Simulation summary

Q: What does HISS give for an Y_Sc⁰ center in YSc2GaN [No. 123] (30-atom cell)?
A: The DOS near E_F (about ±0.4 eV) is 0.392 states/eV per atom.

Task: estimate the AM05 result for Ca4Mg3 [No. 148].
Answer: DOS near E_F (about ±0.4 eV) 0.909 states/eV per atom